Simulation summary

Fe-Cu-Pt compound FeCu5Pt2 in I4/mmm, No. 139 by r2SCAN+rVV10 (remark: not the ground state) => density of states within about 0.4 eV of the Fermi energy 0.437 states/eV per atom, spin polarisation near the Fermi level -42.08 %, highest spin moment of any atom 3.276 μ_B
Zr-Au-Al compound ZrAuAl in Amm2, No. 38 by mBEEF (remark: doubtful: the cells may differ in a second way, such as a distortion that only some of them made, so their differences needn't come from the stated change) => density of states within about 0.4 eV of the Fermi energy 0.576 states/eV per atom
palladium selenide (Pd3Se2) in R32, No. 155 by PBEsol => density of states within about 0.4 eV of the Fermi energy 0.370 states/eV per atom, ω_max(Γ) of the simulation cell 223.1 cm^-1
Ir-Au-Sn compound IrAuSn4 in P4/mmm, No. 123 by HSE06 => density of states within about 0.4 eV of the Fermi energy 0.351 states/eV per atom